trigonal InAlAsSb(11-20) slab (P3m1, #156), 10.8 Å thin film by DFT-r2SCAN -> E_vac − E_CBM 3.87 eV
tetragonal ScVFe2(110) slab (P4/mmm, #123), 6.2 Å thin film by WC (remark: doubtful) -> density of states N(E) averaged over approximately E_F ± 0.2 eV 1.238 states/eV per atom, spin polarization near E_F -45.29 %, highest spin moment of any atom 1.801 μB
trigonal Rb2LiCoCl6(11-20) slab (P-3m1, #164), 10.3 Å thin film by DFT-HSE06 -> ionization potential 7.43 eV
cubic Nb4Ru8LiIn3 (Pm-3m, #221) by revTPSS -> density of states N(E) averaged over approximately E_F ± 0.4 eV 0.621 states/eV per atom
Ga2GeBi (I-42d), neutral Ge vacancy, 32-atom cell, from the pure elements by DFT (LDA) (remark: doubtful: it includes the strain energy of another functional's geometry) -> E_form 2.08 eV
ZnO (F-43m), H substituting for O, 1 in 16 by DFT-r2SCAN (remark: doubtful) -> substitution energy E_sub 4.70 eV
rhombohedral Pt6Ga8Si (R-3, #148), neutral Pt monovacancy, periodic cell with 30 atoms by HSEsol -> density of states N(E) averaged over approximately E_F ± 0.4 eV 0.218 states/eV per atom
In2S3 (R-3c), Re substituting for In, 1 in 12 by r2SCAN+D3(BJ)-ATM -> substitution energy E_sub 2.16 eV
Ge5S2Se2Te (R3m), neutral Se-on-S antisite (site 1 of 2), 40-atom cell by DFT-HSE06 -> calculated maximum gap around the Fermi energy 0.455 eV, calculated energy gap between occupied and unoccupied states 0.455 eV
monoclinic Pd2In (C2/m, #12), neutral B at an interstitial site, periodic cell with 36 atoms by r2SCAN+D3(BJ) -> density of states N(E) averaged over approximately E_F ± 0.4 eV 0.325 states/eV per atom
orthorhombic Mg5Rh6Cu (Immm, #71) by r2SCAN+SOC (remark: doubtful: it includes the strain energy of another functional's geometry) -> E_form -0.35 eV atom⁻¹
tetragonal Ba2RuZnN (P4/mmm, #123), O-for-N substitution, sublattice concentration 1/6 by DFT-r2SCAN -> substitution energy E_sub -2.53 eV
cubic MnRhTe(110) slab (F-43m, #216), 6.4 Å thin film by PET-OMat-S (machine-learned potential) -> surface energy σ 0.80 J m⁻²
monoclinic In3BiSe(001) slab (P2_1/m, #11), 9.6 Å thin film by DFT-PBEsol -> mean nearest-neighbor separation 2.910 angstrom, z_max − z_min of the slab's atomic positions 7.528 angstrom, minimum interatomic distance 2.814 angstrom
tetragonal FePd6In (P4/mmm, #123), Tl-for-In substitution, sublattice concentration 1/4 by DFT-PBEsol -> density of states N(E) averaged over approximately E_F ± 0.4 eV 0.795 states/eV per atom, spin polarization near E_F -15.10 %, net spin magnetisation per cell 17.03 μB, highest spin moment of any atom 3.300 μB
rhombohedral Sc8As3SeS4 (R-3m, #166) by HSE12s -> density of states N(E) averaged over approximately E_F ± 0.4 eV 0.340 states/eV per atom
rhombohedral Mg2Cd2S3Te(11-20) slab (R3m, #160), 4.2 Å thin film by DFT-HSE06 -> surface energy σ 0.31 J m⁻²
triclinic In2Ga2P3Sb (P1, #1), neutral In on the P site (next to 1 Ga and 3 In), 32-atom supercell, elemental reference states by DFT-r2SCAN -> E_form 2.51 eV
orthorhombic Sr2PtPd3Si4 (C222, #21), In-for-Pd substitution (4-fold site), sublattice concentration 1/9 by PET-OMat-S (machine-learned potential) -> substitution energy E_sub 1.48 eV
rhombohedral KNbO3 (R3m), Ra substituting for K, 1 in 7 by PET-MAD-S 1.6 (machine-learned potential) -> substitution energy E_sub -1.82 eV
trigonal DyAl2Si2 (P-3m1, #164) by MS-B86bl (remark: not the ground state) -> magnetic moment 0.95 μB/atom
monoclinic Ba8AuN2 (C2/m, #12), Sr-for-Ba substitution (6-fold site), with 6.25% strontium by OFR2 -> density of states N(E) averaged over approximately E_F ± 0.4 eV 0.900 states/eV per atom
orthorhombic NbW3S2Se6 (Imm2, #44) by r2SCAN+D3(BJ) -> a 3.306 angstrom, lattice parameter b 25.55 angstrom, cell length c 5.732 angstrom
cubic BeCu3S4 (P-43m, #215) by GAM -> V/N 17.6 Å3/atom